DFT results

Task: estimate the PET-OMat-S (machine-learned potential) result for tetragonal RhSrGe₃ (#107).
Answer: C44 32.27 GPa, Poisson's ratio νH in the Hill approximation 0.342, isotropic aggregate VP 4.170 km/s, vt (polycrystal) 2.043 km/s and θD from elastic constants 249.0 K

Q: What does MACE-MPA-0 (machine-learned potential) give for TiSiO4 (I41md)?
A: The C44 is 156.0 GPa, the highest Gamma-point phonon wavenumber of the calculated cell is 859.2 cm^-1, the Poisson's ratio νH in the Hill approximation is 0.258, the isotropic aggregate VP is 10.19 km/s, the vt (polycrystal) is 5.819 km/s and the θD from elastic constants is 915.0 K.

Task: estimate the PET-MAD-S 1.6 (machine-learned potential) result for tetragonal strontium chromate (#141).
Answer: C44 25.27 GPa, Poisson's ratio νH in the Hill approximation 0.333, isotropic aggregate VP 5.237 km/s, vt (polycrystal) 2.623 km/s and θD from elastic constants 352.1 K

Task: estimate the PET-MAD-S 1.6 (machine-learned potential) result for rhombohedral In₇As₂Bi₅ (#160).
Answer: C44 17.41 GPa, Poisson's ratio νH in the Hill approximation 0.291, isotropic aggregate VP 3.112 km/s, vt (polycrystal) 1.689 km/s and θD from elastic constants 170.9 K

Q: What does PET-OMat-S (machine-learned potential) give for TiNbMoCu5 (P4/mmm)?
A: The C44 is 98.16 GPa, the Poisson's ratio νH in the Hill approximation is 0.357, the isotropic aggregate VP is 5.114 km/s, the vt (polycrystal) is 2.408 km/s and the θD from elastic constants is 337.0 K.

Q: What does PET-OMat-S (machine-learned potential) give for tetragonal Sn₂IrRhBa (#119)?
A: The C44 is 33.83 GPa, the Poisson's ratio νH in the Hill approximation is 0.290, the isotropic aggregate VP is 3.260 km/s, the vt (polycrystal) is 1.773 km/s and the θD from elastic constants is 202.1 K.

Q: What does PET-OMAD-S (machine-learned potential) give for tetragonal silver thiophosphate (#121)?
A: The C44 is 18.72 GPa, the Poisson's ratio νH in the Hill approximation is 0.391, the isotropic aggregate VP is 4.186 km/s, the vt (polycrystal) is 1.770 km/s and the θD from elastic constants is 216.6 K.

Q: What does MACE-MPA-0 (machine-learned potential) give for hexagonal AlV₄MgC₂ (#187)?
A: The C44 is 81.33 GPa, the Poisson's ratio νH in the Hill approximation is 0.273, the isotropic aggregate VP is 7.589 km/s, the vt (polycrystal) is 4.243 km/s and the θD from elastic constants is 603.0 K.